| Formula | Symmetry | Case | Theory | Remark | Result |
|---|---|---|---|---|---|
| VCoSi | Pnma | +3% biaxial strain in the (010) plane | DFT (r2SCAN) | doubtful | strain-induced change in total energy 19.57 meV atom⁻¹ |
| cubic Y4CaSrO8 | F-43m | (001) biaxial strain, ε = -1.6% | DFT (r2SCAN) | - | strain-induced change in total energy 3.739 meV atom⁻¹; mean in-plane stress σ∥ (positive = tensile) -2.199 GPa |
| orthorhombic Co6TiTa | Pmm2 | (001) biaxial strain, ε = +2% | EAM (force field) | - | strain-induced change in total energy 7.548 meV atom⁻¹; mean in-plane stress σ∥ (positive = tensile) 4.721 GPa |
| rhombohedral Al2In3N2As3 | R3m | under biaxial strain of +2.4% in the (0001) plane, other dimensions fixed | SevenNet-0 (machine-learned potential) | - | strain-induced change in total energy 11.30 meV atom⁻¹; mean in-plane stress σ∥ (positive = tensile) 3.388 GPa |
| β-tungsten oxide (W10O29) | - | [001]–[010] shear strain: +1.2% | DFT (r2SCAN) | doubtful: the cells may differ in a second way, such as a distortion that only some of them made, so their differences needn't come from the stated change | strain-induced change in total energy -0.175 meV atom⁻¹ |
| tetragonal HfBa2O4 | I4/mmm | (110) biaxial strain, ε = -1% | DFT-PBEsol | - | strain-induced change in total energy 2.567 meV atom⁻¹; mean in-plane stress σ∥ (positive = tensile) -2.377 GPa |
| tetragonal AlIn2Sb3 | I4/mmm | uniaxially strained by -3% along [110] | MACE-MPA-0 (machine-learned potential) | - | strain-induced change in total energy 8.656 meV atom⁻¹; longitudinal stress in uniaxial tension (+) or compression (−) -3.583 GPa |
| rhombohedral Hg5Se4Te | R3m | (0001) biaxial strain, ε = -3% | AM05 | - | strain-induced change in total energy 12.89 meV atom⁻¹; mean in-plane stress σ∥ (positive = tensile) -2.306 GPa |
| CaWMnP2 | I-4m2 | -2% uniaxial strain along [100] | DFT (r2SCAN) | doubtful | strain-induced change in total energy 1.078 meV atom⁻¹; longitudinal stress in uniaxial tension (+) or compression (−) -0.718 GPa |
| orthorhombic InSb | Cmcm | (100) biaxial strain, ε = -1% | PET-OMat-S (machine-learned potential) | - | strain-induced change in total energy 1.711 meV atom⁻¹; mean in-plane stress σ∥ (positive = tensile) -0.985 GPa |
| D019 Co3W | P63/mmc | under biaxial strain of +1.6% in the (10-10) plane, other dimensions fixed | DFT (r2SCAN) | doubtful | strain-induced change in total energy 10.32 meV atom⁻¹; mean in-plane stress σ∥ (positive = tensile) 9.315 GPa |
| Te2SeSO8 | Cm | +1% uniaxial strain along [010], other dimensions held | PET-OMat-S (machine-learned potential) | - | strain-induced change in total energy 1.015 meV atom⁻¹; longitudinal stress in uniaxial tension (+) or compression (−) 1.930 GPa |
| monoclinic Ag6RbCsTe4 | C2/m | uniaxially strained by +1.6% along [001] | DFT-PBEsol | - | strain-induced change in total energy 0.383 meV atom⁻¹; longitudinal stress in uniaxial tension (+) or compression (−) 0.216 GPa |
| Mg6Zn3HgS2Te8 | Cm | -2% biaxial strain in the (100) plane | DFT (r2SCAN) | - | strain-induced change in total energy 6.026 meV atom⁻¹; mean in-plane stress σ∥ (positive = tensile) -1.643 GPa |
| RbYS2 | R-3m | +1.2% shear strain between [11-20] and [0001] | DFT-PBEsol | - | strain-induced change in total energy 0.337 meV atom⁻¹; shear component of the stress tensor 0.341 GPa |
| SiO2 | I41/amd | +1% uniaxial strain along [100] | non-SCC DFTB (tight binding) | - | strain-induced change in total energy 0.662 meV atom⁻¹; longitudinal stress in uniaxial tension (+) or compression (−) 1.123 GPa |
| monoclinic AlCu2Ag | Pm | +2.4% [010] uniaxial strain, lateral dimensions fixed | EAM (force field) | - | strain-induced change in total energy 4.448 meV atom⁻¹; longitudinal stress in uniaxial tension (+) or compression (−) 3.946 GPa |
| gamma-InSe | R3m | uniaxially strained by -2% along [1-100] | PET-OMAD-S+D3(BJ) (machine-learned potential) | - | strain-induced change in total energy 2.060 meV atom⁻¹; longitudinal stress in uniaxial tension (+) or compression (−) -1.179 GPa |
| CdMgZn3O5 | P1 | +1.2% uniaxial strain along [010] | DFT-PBEsol | - | strain-induced change in total energy 0.506 meV atom⁻¹; longitudinal stress in uniaxial tension (+) or compression (−) 1.167 GPa |
| monoclinic V3CrP4 | Pm | (001) biaxial strain, ε = -2% | DFT-PBEsol | - | strain-induced change in total energy 10.50 meV atom⁻¹; mean in-plane stress σ∥ (positive = tensile) -6.820 GPa |
| rhombohedral BiInNa2I6 | R3 | (0001) biaxial strain, ε = +0.5% | CHGNet 0.3.0 (machine-learned potential) | - | strain-induced change in total energy 0.049 meV atom⁻¹; mean in-plane stress σ∥ (positive = tensile) 0.037 GPa |
| rhombohedral SnTl4Se8 | R3m | uniaxially strained by -0.75% along [0001] | DFT-PBEsol | - | strain-induced change in total energy 0.216 meV atom⁻¹; longitudinal stress in uniaxial tension (+) or compression (−) -0.313 GPa |
| tetragonal Cu2NiTaTi | P4/nmm | (110) biaxial strain, ε = -1.2% | PET-OMat-S (machine-learned potential) | - | strain-induced change in total energy 4.065 meV atom⁻¹; mean in-plane stress σ∥ (positive = tensile) -3.959 GPa |
| rhombohedral ZrNa2SeO6 | R-3 | (0001) biaxial strain, ε = -2% | DFT (r2SCAN) | - | strain-induced change in total energy 9.089 meV atom⁻¹; mean in-plane stress σ∥ (positive = tensile) -6.507 GPa |
| TiNbN2 | P4/mmm | +1.6% biaxial strain in the (001) plane | PET-MAD-S 1.6 (machine-learned potential) | - | strain-induced change in total energy 9.612 meV atom⁻¹; mean in-plane stress σ∥ (positive = tensile) 9.055 GPa |
| cubic PbCo2Mn | Fm-3m | uniaxially strained by -0.75% along [001] | SevenNet-0 (machine-learned potential) | - | strain-induced change in total energy 0.136 meV atom⁻¹; longitudinal stress in uniaxial tension (+) or compression (−) -0.415 GPa |
| monoclinic NiCo3Rh8Mo4 | Cm | (010) biaxial strain, ε = -1% | MACE-MPA-0 (machine-learned potential) | - | strain-induced change in total energy 4.708 meV atom⁻¹; mean in-plane stress σ∥ (positive = tensile) -5.678 GPa |
| tetragonal SnZrS4 | P-4m2 | -3% [001] uniaxial strain, lateral dimensions fixed | vdW-DF2 | - | strain-induced change in total energy 4.400 meV atom⁻¹; longitudinal stress in uniaxial tension (+) or compression (−) -1.728 GPa |
| monoclinic Sn2MoZrS8 | C2/m | uniaxially strained by +2.4% along [100] | PET-MAD-S 1.6 (machine-learned potential) | - | strain-induced change in total energy 3.043 meV atom⁻¹; longitudinal stress in uniaxial tension (+) or compression (−) 1.760 GPa |
| CF-type Al2CaO4 | - | (001) biaxial strain, ε = +1.5% | rigid-ion Morse (force field) | - | strain-induced change in total energy 4.632 meV atom⁻¹; mean in-plane stress σ∥ (positive = tensile) 5.133 GPa |
| rhombohedral RuKO3 | R-3 | (0001) biaxial strain, ε = +4.5% | DFT-PBEsol | - | strain-induced change in total energy 48.98 meV atom⁻¹; mean in-plane stress σ∥ (positive = tensile) 12.12 GPa |
| monoclinic ZnHgSe2 | Cm | uniaxially strained by +0.75% along [11-20] | DFT (r2SCAN) | - | strain-induced change in total energy 0.210 meV atom⁻¹; longitudinal stress in uniaxial tension (+) or compression (−) 0.400 GPa |